DFT-r2SCAN run on Ni2BaP2O8 (R-3, No. 148), +0.5% isotropic strain within the (10-10) plane finished: calculated smallest direct gap = 3.136 eV
PBEsol0 run on BiSb5Te6 (P3m1, No. 156) (remark: doubtful: the step to a band edge, which was taken from another method's bands, may not hold here) finished: calculated smallest direct gap = 0.638 eV
TPSS run on Sr3HfTi2O9 (strontium hafnium titanium oxide) (P4/mmm, No. 123), ε_biax = +1.6% in the (110) plane, all other strains zero finished: calculated smallest direct gap = 2.137 eV
DFT-PBE run on HfZrO4 (P-4m2), -2.25% biaxial strain in the (001) plane, other dimensions held finished: calculated smallest direct gap = 4.478 eV
HSE06@PBE run on HfSi2N4 (R3m, No. 160) finished: calculated smallest direct gap = 3.676 eV
HSEsol run on wurtzite Si0.5Ge0.5 finished: calculated smallest direct gap = 1.054 eV
GW (G₀W₀@PBE) run on ZrHfS3Se (P3m1, No. 156), uniaxially strained by +2% along [0001] finished: calculated smallest direct gap = 2.052 eV
DFT-PBE run on Ga2InPAs2 (Imm2, No. 44) finished: calculated smallest direct gap = 0.240 eV
HSE06@PBE run on PbSiCTe (R3m, No. 160), at 2 gigapascals finished: calculated smallest direct gap = 0.897 eV
DFT-PBE run on 14H-SiC, +0.5% isotropic strain within the (10-10) plane finished: calculated smallest direct gap = 2.901 eV; vs lab value: unstrained SiC (3C, F-43m): smallest direct gap 6.0 eV (298 K)
DFT-PBEsol run on chalcopyrite GaAgSe2 (remark: doubtful: the gap is so narrow that the bands may be crossed or inverted) finished: calculated smallest direct gap = 0.098 eV; vs lab value: band gap 1.83 eV (direct)
GLLB-SC run on CdMg2ZnS3Se (Cm) finished: calculated smallest direct gap = 3.762 eV